{"formula": "4-atom Al cluster on β-Si3N4(10-10) with 4.5 NH2 and 4.5 NH per nm²", "case": "lowest-energy isomer identified, without surface reaction", "xc": "r2SCAN+rVV10", "remark": "this method missed its lab check; may include a change of the surface itself; an atom lies within the surface", "energy to remove one atom from the cluster as an isolated adatom [eV]": 1.65}
{"formula": "Ti2AlC", "sg": "P6_3/mmc", "case": "Fe_{i} diffusion", "xc": "PBEsol on r2SCAN geometries", "remark": "not checked against measurements", "barrier to migration parallel to the (001) plane [eV]": 0.39, "upper bound on the 3D migration barrier [eV]": 4.58, "solution energy at the highest saddle point, relative to bulk Fe [eV]": 1.67}
{"formula": "Cd-doped ZnO (P63mc, 1.39% of Zn sites substituted, 5.9×10²⁰ cm⁻³)", "case": "periodically doped with neutral impurities, r2SCAN cell parameters from before doping", "xc": "r²SCAN", "remark": "not checked against measurements", "mean stress-free linear lattice strain [%]": 0.142, "relative change in lattice parameter c on relaxing the cell [%]": 0.126, "linear strain transverse to c on releasing the cell constraint [%]": 0.150, "Δa/a per unit doping concentration [Å3]": 2.42, "calculated lattice-strain component of ΔE_g upon doping [eV]": -0.006}
{"formula": "amorphous SiO2 with 4.1 OH groups/nm²", "case": "Hf atom (bonded to 4 O, and to O of the surface) of intact adsorbed Hf(OEt)4, adsorbed at an areal density of 0.34/nm²", "xc": "r2SCAN on r2SCAN+rVV10 geometries", "remark": "one small patch, and a learned potential made the glass; the surface is metastable, as it has a lower form; at best metastable, as a reacted form is lower", "net Bader charge of the hafnium atom in the ground state [e]": 2.58, "net Bader charge of the core-ionized hafnium atom, core-hole charge included [e]": 2.72, "increase in the adsorbate's Bader electron population with the core hole (an overestimate of the charge transfer)": 0.11}
{"formula": "splitting of surface-bound AlH(CH3)2 into surface-bound Al(CH3)2 and H on the Al/Ir-terminated (110) face of IrAl already carrying 15.6 adsorbed iridium atoms per square nanometer", "case": "A = 1.02 nm²", "xc": "harmonic transition-state theory on r2SCAN+rVV10//rev-vdW-DF2", "remark": "the same calculation in rev-vdW-DF2 missed its lab check on clean surfaces' barriers; a bond is so stretched that an adsorbate may be little more than its pieces; a pose with a barely broken bond is lower; an adsorbed state may be short-lived; it may split as it lands", "log₁₀ of the forward rate constant k_f (s⁻¹) at 200 °C": 8.2, "log₁₀ of the forward rate constant k_f (s⁻¹) at 300 °C": 9.1, "log₁₀ of the forward rate constant k_f (s⁻¹) at 400 °C": 9.8}
{"formula": "gas-phase dissociation Zn(OH)(dmap)⁺ (rearranged) → Zn(OH) + dmap⁺ (rearranged)", "case": "dmap: 1-dimethylamino-2-propoxo", "xc": "ωB97M-V//ωB97X-D3(BJ)", "remark": "not checked against measurements", "dissociation energy (T = 0 K) [eV]": 0.57}
{"formula": "monolayer SiGeS2 in the SnS structure, Si and S on top, Ge and S at the bottom", "case": "energy-minimized from a polar starting model", "xc": "PBEsol with spin-orbit coupling", "remark": "not checked against measurements; another form is lower than the polar one", "minus the ionisation energy measured to the vacuum above, at 0.78 of the way from Γ to X [eV]": -5.363, "E_C − E_vac,top at 0.78 of the Γ→Y path [eV]": -4.211}
{"formula": "amorphous phase of In-Ga-Zn-O with 4:1:1 cation stoichiometry", "case": "Ga atom (bonded to 4 O at 1.82 to 1.88 Å), melt-quench model no. 7, without defects", "xc": "r²SCAN", "remark": "such values missed their lab check; a learned potential made the glass", "quadrupole interaction constant C_Q of the ⁷¹Ga nucleus [MHz]": 11.4, "quadrupolar asymmetry parameter η_Q": 0.31}
{"formula": "clean Ru(0001)", "case": "band of the symmetric C-H stretch of CH2 bonded to C and Zn (one mode per cell) at the reacting site before the step ZnEt* → Zn* + Et* (earlier: ZnEt2 dissociates at its bond to Et), simulation cell of 1.0 nm²", "xc": "rev-vdW-DF2", "remark": "such values missed their lab check in r2SCAN+rVV10", "ν̃_harm [cm⁻¹]": 2934}
{"formula": "HfB2", "sg": "P6/mmm", "case": "Rh_{Hf}", "xc": "PBEsol on r2SCAN geometries", "remark": "not checked against measurements; may not be converged with the cell's size", "dissolution energy of Rh with elemental bulk Rh and Hf as reference states [eV]": 4.87}
{"formula": "CdSe", "sg": "P6_3mc", "case": "N on Se's site at the I2 stacking fault on (0001), charge state -1, relative to its bulk site on the lower-energy side of the polar fault", "xc": "HSE06 on r2SCAN geometries (VASP)", "remark": "not checked against measurements; uncertain by about 0.01 eV from the potential step across the fault", "site energy at 0.4 Å from the fault center toward the anion face (cubic stacking) [eV]": 0.034, "E_site at d = 3.1 Å from the fault center (cation-face side, cubic layer) [eV]": 0.013}
{"formula": "HF-mediated Si–O bond hydrolysis in SiF3–OSi(OH)3 (SiO2 cluster model) in water", "case": "3 additional explicit H₂O, etchant at 1 mol L⁻¹, associative reaction path", "xc": "PBE0-D3(BJ)/SMD//B3LYP-D4", "remark": "this method missed its lab check; the change with temperature is unreliable; another of the molecules may react from a side branch more easily", "log₁₀(k_TST/s⁻¹) per bond (80 °C, [etchant] = 1 M)": 5.3}
{"formula": "F-decorated V_P near the In-terminated interface of Al2O3 on InP(001)", "case": "2.0 Å into InP from interface 1 (cation-terminated top (001) face of InP, in contact with Al2O3)", "xc": "HISS", "remark": "one site in one model; one charge is only metastable; includes a wider rearrangement of the stack; the same calculation in HSE06 missed its lab check", "-1/-2 trap level above the InP valence band edge [eV]": 2.00}
{"formula": "InSb (F-43m) at a substitutional Si doping level of 4.5×10²⁰ cm⁻³ (In-site dopant fraction x = 3.12%)", "case": "neutral dopants in a periodic supercell, lattice constants fixed at the undoped r2SCAN+rVV10 values, without SOC", "xc": "LAK on r2SCAN geometries", "remark": "not checked against measurements", "doped-to-undoped band velocity ratio at the Fermi surface, corrected for supercell band folding": 1, "band-unfolding weight on the Fermi surface [%]": 94, "Si-projected weight of the band at E_F [%]": 6.4, "contribution of the replaced host atom to the band at the Fermi surface before doping [%]": 1.6}
{"formula": "Sb2Te3", "case": "recoiling Sb atom, tetradymite structure, PKA bonded to 6 Te, 140-atom supercell at 0 K, r2SCAN+rVV10 lattice constants, recoil direction [-0.07 1 -0.93 -0.04], 44° off the nearest bond direction, impact parameter 2.0 Å to the Sb atom 3.8 Å ahead", "xc": "r2SCAN molecular dynamics", "remark": "not checked against measurements; may depend on what counts as a vacant site", "minimum recoil energy to create a vacancy–interstitial pair of either the recoiling atom or another atom [eV]": 9.52}
{"formula": "gas-phase dissociative electron attachment e⁻ + Zr(OMe)4(NHMe2) → Zr(OMe)3(NHMe2) + OCH3⁻", "xc": "r2SCAN-D4//ωB97X-D3(BJ)", "remark": "not checked against measurements", "thermodynamic threshold energy at 0 K [eV]": 3.21}
{"formula": "O-doped 4H-SiC (P6₃mc, 1.3×10²¹ cm⁻³, 2.78% of Si sites substituted)", "case": "neutral dopants in a periodic supercell, hexagonal site with 4 C neighbours, lattice fixed at the undoped host's r2SCAN values, site symmetry m, without spin-orbit coupling", "xc": "r²SCAN", "remark": "not checked against measurements; another form is close in energy, and other methods may prefer it", "calculated VBM-referenced mean energy of the in-gap impurity band (IB) for majority spin [eV]": 0.45, "calculated low-energy edge of the spin-majority impurity band (IB) in the forbidden gap, measured from the VB top [eV]": 0.27, "calculated energy from the top of the valence band to the top of the majority-spin impurity band within the bandgap [eV]": 0.71, "occupancy of the majority-spin in-gap impurity band [%]": 100, "dopant (O) contribution to the spin-majority defect band in the gap [%]": 21, "combined contribution of the sites adjacent to the O dopant to the spin-majority defect band in the gap [%]": 45}
{"formula": "zinc blende AlN with Mg on 25% of the cation sites and Zr on 25% of the cation sites", "case": "stress-free, one quasi-random Al24Mg12Zr12N48 cell", "xc": "r²SCAN", "remark": "not checked against measurements", "ΔE vs. wurtzite (B4) [meV per formula unit]": 171.1}
{"formula": "Al2O3/GaN(0001)", "case": "Ga atom (bonded to 1 O at 1.89 Å and 3 N at 1.95 to 1.96 Å; 2.3 Å from the defect's centre; 0.7 Å into the GaN from the interface at the Ga face (0001) of GaN) at interstitial H (charge +1; 2.2 Å into the GaN from the interface at the Ga face (0001) of GaN) in a stack", "xc": "HSE", "remark": "one small model of the interface; the glass has partly ordered", "IAO partial charge on Ga in the ground state [e]": 0.96}
{"formula": "α-TeO2", "case": "Ag_{i}", "xc": "DD-RSH-CAM", "remark": "a lower state may be missing; less sure for a partly filled d or f shell; the host's gap may be too wide; this method missed its lab check", "trap level E_t − E_v (+2/+1) [eV]": 0.72, "trap depth E_c − E_t (+2/+1) [eV]": 4.25, "trap level E_t − E_v (+1/-1) [eV]": 3.14, "trap depth E_c − E_t (+1/-1) [eV]": 1.83}
{"formula": "amorphous In-Zn-O with In:Zn = 1:3", "case": "O atom (bonded to 4 Zn; 3.80 Å from the defect) at interstitial H (charge -1; as a hydroxyl; nearest metals In at 2.6 Å, Zn at 2.7 Å, In at 2.7 Å, Zn at 2.9 Å and Zn at 2.9 Å)", "xc": "r²SCAN", "remark": "such values missed their lab check; a learned potential made the glass; it may ionize in a larger cell; metals trap two of the electrons, and in HSE06 such forms are almost never as stable as charge +1; includes a lasting rearrangement of the glass", "C_Q (e²qQ/h) of ¹⁷O [MHz]": 2.29, "quadrupolar asymmetry parameter η_Q": 0.58}
{"formula": "zero-bias junction of w-Al0.67Sc0.33N(0001) with Ti-terminated TiN(111) on both sides", "case": "8 cation planes thick, ordered alloy with zigzag chains of the rarer cation, rock-salt TiN strained to fit the film, single domain, with Si in place of all the outermost cations at its top interface, polarized away from the top interface", "xc": "r2SCAN+rVV10", "remark": "not checked against measurements; the electrode is strained by up to 5.6%; an interface reacted", "ε_zz at the film center (relative to bulk at the same in-plane lattice) [%]": 1.2}
{"formula": "monoclinic HfO2", "sg": "P2_1/c", "case": "(C_{O}–Si_{Hf}) defect complex, charge -1, spin 1/2, on the O site with 4 Hf at a mean 2.20 Å, about C1 symmetry, nucleus: Si with 3 O at 1.66 to 1.74 Å and 1 C at 1.85 Å, part of the defect, 1.85 Å from the atom with the most spin", "xc": "DD-PBE0 on HSE06 geometries", "remark": "this charge is never the stable one", "spin-up minus spin-down electron count in the atom's Voronoi cell [electrons]": 0.003}
{"formula": "amorphous In-Zn-O with In:Zn = 2:1", "case": "O atom (bonded to 3 In at 2.11 to 2.20 Å), melt-quench model no. 4, without defects", "xc": "r²SCAN", "remark": "such values missed their lab check; a learned potential made the glass", "C_Q (e²qQ/h) of ¹⁷O [MHz]": -1.73, "quadrupolar asymmetry parameter η_Q": 0.70}